At the r2SCAN+rVV10 and r2SCAN level, ZnGaAlTe$_3$Se (#1) shows a maximum longitudinal piezoelectric modulus e of 0.10 C/m2, an effective d$_{33}$ along the optimum direction of 1.5 pC/N, a max. shear d coefficient of 3.0 pC/N, an abs(d$_h$) of 0.4 pC/N, a longitudinal piezoelectric g constant maximised over direction of 16.8 mV m/N and a largest electromechanical coupling k_t² of 0.1 %. According to r2SCAN+rVV10 and r2SCAN, AgInSnSe$_4$ (#82) has a maximum longitudinal piezoelectric modulus e of 0.24 C/m2, an effective d$_{33}$ along the optimum direction of 5.5 pC/N, a max. shear d coefficient of 10.4 pC/N, an abs(d$_h$) of 0.0 pC/N, a longitudinal piezoelectric g constant maximised over direction of 55.9 mV m/N and a largest electromechanical coupling k_t² of 0.9 %. At the r2SCAN+rVV10 and r2SCAN level, La$_3$Au$_3$Sb$_4$ (#220) shows a maximum longitudinal piezoelectric modulus e of 0.51 C/m2, an effective d$_{33}$ along the optimum direction of 5.8 pC/N, a max. shear d coefficient of 10.1 pC/N, an abs(d$_h$) of 0.0 pC/N, a longitudinal piezoelectric g constant maximised over direction of 23.2 mV m/N and a largest electromechanical coupling k_t² of 0.8 %. At the r2SCAN level, Bi2GeO5 (Cmc21) shows a maximum longitudinal piezoelectric modulus e of 3.14 C/m2, an effective d$_{33}$ along the optimum direction of 26.5 pC/N, a max. shear d coefficient of 35.8 pC/N, an abs(d$_h$) of 38.3 pC/N, a longitudinal piezoelectric g constant maximised over direction of 62.7 mV m/N and a largest electromechanical coupling k_t² of 20.8 %. At the r2SCAN level, LaPtSbO6 (P312) shows a maximum longitudinal piezoelectric modulus e of 0.33 C/m2, an effective d$_{33}$ along the optimum direction of 3.7 pC/N, a max. shear d coefficient of 8.1 pC/N, an abs(d$_h$) of 0.0 pC/N, a longitudinal piezoelectric g constant maximised over direction of 29.8 mV m/N and a largest electromechanical coupling k_t² of 0.3 %. According to r2SCAN, Cu$_2$TeS$_3$ (#9) has a maximum longitudinal piezoelectric modulus e of 0.74 C/m2, an effective d$_{33}$ along the optimum direction of 19.9 pC/N, a max. shear d coefficient of 29.7 pC/N, an abs(d$_h$) of 9.9 pC/N, a longitudinal piezoelectric g constant maximised over direction of 144 mV m/N and a largest electromechanical coupling k_t² of 4.9 %. At the r2SCAN level, Co$_4$SnSe$_8$ (#216) shows a maximum longitudinal piezoelectric modulus e of 0.06 C/m2, an effective d$_{33}$ along the optimum direction of 0.7 pC/N, a max. shear d coefficient of 1.2 pC/N, an abs(d$_h$) of 0.0 pC/N, a longitudinal piezoelectric g constant maximised over direction of 4.2 mV m/N and a largest electromechanical coupling k_t² of 0.0 %. According to r2SCAN, MgAs$_2$ (#98) has a maximum longitudinal piezoelectric modulus e of 0.00 C/m2, an effective d$_{33}$ along the optimum direction of 0.0 pC/N, a max. shear d coefficient of 2.1 pC/N, an abs(d$_h$) of 0.0 pC/N, a longitudinal piezoelectric g constant maximised over direction of 0.0 mV m/N and a largest electromechanical coupling k_t² of 0.0 %. At the r2SCAN level, TaRuAs (#216) shows a maximum longitudinal piezoelectric modulus e of 0.47 C/m2, an effective d$_{33}$ along the optimum direction of 2.7 pC/N, a max. shear d coefficient of 4.7 pC/N, an abs(d$_h$) of 0.0 pC/N, a longitudinal piezoelectric g constant maximised over direction of 10.5 mV m/N and a largest electromechanical coupling k_t² of 0.3 %. At the r2SCAN level, BaSrAg2Se2F2 (P4mm) shows a maximum longitudinal piezoelectric modulus e of 0.17 C/m2, an effective d$_{33}$ along the optimum direction of 2.9 pC/N, a max. shear d coefficient of 5.1 pC/N, an abs(d$_h$) of 1.2 pC/N, a longitudinal piezoelectric g constant maximised over direction of 26.5 mV m/N and a largest electromechanical coupling k_t² of 0.3 %. According to r2SCAN, half-Heusler TiIrAs (F-43m) has a maximum longitudinal piezoelectric modulus e of 0.47 C/m2, an effective d$_{33}$ along the optimum direction of 2.8 pC/N, a max. shear d coefficient of 4.8 pC/N, an abs(d$_h$) of 0.0 pC/N, a longitudinal piezoelectric g constant maximised over direction of 13.0 mV m/N and a largest electromechanical coupling k_t² of 0.4 %. According to r2SCAN, MgSiAsP (I212121) has a maximum longitudinal piezoelectric modulus e of 0.19 C/m2, an effective d$_{33}$ along the optimum direction of 2.1 pC/N, a max. shear d coefficient of 6.2 pC/N, an abs(d$_h$) of 0.0 pC/N, a longitudinal piezoelectric g constant maximised over direction of 22.3 mV m/N and a largest electromechanical coupling k_t² of 0.3 %. At the r2SCAN level, cubic AlN (#216) shows a maximum longitudinal piezoelectric modulus e of 0.59 C/m2, an effective d$_{33}$ along the optimum direction of 1.5 pC/N, a max. shear d coefficient of 2.6 pC/N, an abs(d$_h$) of 0.0 pC/N, a longitudinal piezoelectric g constant maximised over direction of 20.7 mV m/N and a largest electromechanical coupling k_t² of 1.0 %. At the r2SCAN level, ZnGa$_2$Se$_3$S (#1) shows a maximum longitudinal piezoelectric modulus e of 0.10 C/m2, an effective d$_{33}$ along the optimum direction of 1.3 pC/N, a max. shear d coefficient of 2.4 pC/N, an abs(d$_h$) of 0.3 pC/N, a longitudinal piezoelectric g constant maximised over direction of 16.0 mV m/N and a largest electromechanical coupling k_t² of 0.1 %. At the r2SCAN level, CdBeO$_2$ (#33) shows a maximum longitudinal piezoelectric modulus e of 1.14 C/m2, an effective d$_{33}$ along the optimum direction of 7.6 pC/N, a max. shear d coefficient of 12.4 pC/N, an abs(d$_h$) of 0.3 pC/N, a longitudinal piezoelectric g constant maximised over direction of 68.6 mV m/N and a largest electromechanical coupling k_t² of 4.6 %. At the r2SCAN+rVV10 and r2SCAN level, Ca$_4$Sb$_2$Te (#122) shows a maximum longitudinal piezoelectric modulus e of 0.23 C/m2, an effective d$_{33}$ along the optimum direction of 5.1 pC/N, a max. shear d coefficient of 9.8 pC/N, an abs(d$_h$) of 0.0 pC/N, a longitudinal piezoelectric g constant maximised over direction of 33.3 mV m/N and a largest electromechanical coupling k_t² of 0.5 %. At the r2SCAN level, CdZn2O3 (Cc) shows a maximum longitudinal piezoelectric modulus e of 1.11 C/m2, an effective d$_{33}$ along the optimum direction of 11.4 pC/N, a max. shear d coefficient of 20.1 pC/N, an abs(d$_h$) of 0.6 pC/N, a longitudinal piezoelectric g constant maximised over direction of 100 mV m/N and a largest electromechanical coupling k_t² of 6.3 %. According to r2SCAN, zinc-blende GeSi has a maximum longitudinal piezoelectric modulus e of 0.04 C/m2, an effective d$_{33}$ along the optimum direction of 0.3 pC/N, a max. shear d coefficient of 0.5 pC/N, an abs(d$_h$) of 0.0 pC/N, a longitudinal piezoelectric g constant maximised over direction of 2.4 mV m/N and a largest electromechanical coupling k_t² of 0.0 %. At the r2SCAN+rVV10 and r2SCAN level, HgCd2Te3 (Cc) shows a maximum longitudinal piezoelectric modulus e of 0.11 C/m2, an effective d$_{33}$ along the optimum direction of 2.7 pC/N, a max. shear d coefficient of 4.7 pC/N, an abs(d$_h$) of 0.0 pC/N, a longitudinal piezoelectric g constant maximised over direction of 22.2 mV m/N and a largest electromechanical coupling k_t² of 0.1 %. According to r2SCAN, SrBi$_2$Nb$_2$O$_9$ (#36) has a maximum longitudinal piezoelectric modulus e of 6.09 C/m2, an effective d$_{33}$ along the optimum direction of 56.4 pC/N, a max. shear d coefficient of 115 pC/N, an abs(d$_h$) of 39.0 pC/N, a longitudinal piezoelectric g constant maximised over direction of 69.7 mV m/N and a largest electromechanical coupling k_t² of 37.9 %. According to r2SCAN, KNO$_2$ (#8) has a maximum longitudinal piezoelectric modulus e of 0.18 C/m2, a largest electromechanical coupling k_t² of 4.5 % and a maximum e$_{31}$,f of 0.29 C/m2. At the r2SCAN level, Mg2AlTaN4 (Pmn21) shows a maximum longitudinal piezoelectric modulus e of 1.66 C/m2, an effective d$_{33}$ along the optimum direction of 15.3 pC/N, a max. shear d coefficient of 16.9 pC/N, an abs(d$_h$) of 4.1 pC/N, a longitudinal piezoelectric g constant maximised over direction of 122 mV m/N and a largest electromechanical coupling k_t² of 13.4 %. At the r2SCAN level, Tl$_3$PO$_4$ (#173) shows a maximum longitudinal piezoelectric modulus e of 0.38 C/m2, an effective d$_{33}$ along the optimum direction of 8.3 pC/N, a max. shear d coefficient of 5.1 pC/N, an abs(d$_h$) of 12.5 pC/N, a longitudinal piezoelectric g constant maximised over direction of 51.3 mV m/N and a largest electromechanical coupling k_t² of 2.2 %. According to r2SCAN, Li$_2$Ga$_2$GeS$_6$ (#43) has a maximum longitudinal piezoelectric modulus e of 0.21 C/m2, an effective d$_{33}$ along the optimum direction of 8.2 pC/N, a max. shear d coefficient of 20.2 pC/N, an abs(d$_h$) of 0.7 pC/N, a longitudinal piezoelectric g constant maximised over direction of 94.5 mV m/N and a largest electromechanical coupling k_t² of 0.9 %. According to r2SCAN and PBEsol+U, AgCrHfS$_4$ (#8) has a maximum longitudinal piezoelectric modulus e of 0.49 C/m2 and an abs(d$_h$) of 11.6 pC/N. At the r2SCAN+rVV10 and r2SCAN level, Cs3SbS3 (P213) shows a maximum longitudinal piezoelectric modulus e of 0.05 C/m2, an effective d$_{33}$ along the optimum direction of 4.0 pC/N, a max. shear d coefficient of 6.9 pC/N, an abs(d$_h$) of 0.0 pC/N, a longitudinal piezoelectric g constant maximised over direction of 52.8 mV m/N and a largest electromechanical coupling k_t² of 0.1 %. At the r2SCAN+U and HSE06 level, MnHfTiO$_6$ (#102) shows a maximum longitudinal piezoelectric modulus e of 0.22 C/m2, an effective d$_{33}$ along the optimum direction of 0.5 pC/N, a max. shear d coefficient of 0.8 pC/N, an abs(d$_h$) of 0.4 pC/N, a longitudinal piezoelectric g constant maximised over direction of 1.4 mV m/N and a largest electromechanical coupling k_t² of 0.0 %. At the r2SCAN level, CsAsF$_4$ (#4) shows a maximum longitudinal piezoelectric modulus e of 0.23 C/m2, an effective d$_{33}$ along the optimum direction of 12.1 pC/N, a max. shear d coefficient of 21.5 pC/N, an abs(d$_h$) of 5.3 pC/N, a longitudinal piezoelectric g constant maximised over direction of 233 mV m/N and a largest electromechanical coupling k_t² of 5.3 %. According to r2SCAN+rVV10 and r2SCAN, SiTe (#36) has a maximum longitudinal piezoelectric modulus e of 0.40 C/m2, an effective d$_{33}$ along the optimum direction of 8.4 pC/N, a max. shear d coefficient of 21.8 pC/N, an abs(d$_h$) of 9.1 pC/N, a longitudinal piezoelectric g constant maximised over direction of 63.1 mV m/N and a largest electromechanical coupling k_t² of 1.2 %. At the r2SCAN level, Zn$_3$BeS$_4$ (#121) shows a maximum longitudinal piezoelectric modulus e of 0.07 C/m2, an effective d$_{33}$ along the optimum direction of 0.6 pC/N, a max. shear d coefficient of 1.2 pC/N, an abs(d$_h$) of 0.0 pC/N, a longitudinal piezoelectric g constant maximised over direction of 8.8 mV m/N and a largest electromechanical coupling k_t² of 0.0 %. At the r2SCAN level, ZrCoBi (F-43m) shows a maximum longitudinal piezoelectric modulus e of 0.91 C/m2, an effective d$_{33}$ along the optimum direction of 8.1 pC/N, a max. shear d coefficient of 14.1 pC/N, an abs(d$_h$) of 0.0 pC/N, a longitudinal piezoelectric g constant maximised over direction of 31.1 mV m/N and a largest electromechanical coupling k_t² of 1.6 %. According to r2SCAN+U and HSE06, CuNi$_2$TeO$_6$ (#1) has a maximum longitudinal piezoelectric modulus e of 0.68 C/m2, an effective d$_{33}$ along the optimum direction of 5.8 pC/N, a max. shear d coefficient of 12.0 pC/N, an abs(d$_h$) of 1.0 pC/N, a longitudinal piezoelectric g constant maximised over direction of 54.9 mV m/N and a largest electromechanical coupling k_t² of 1.6 %.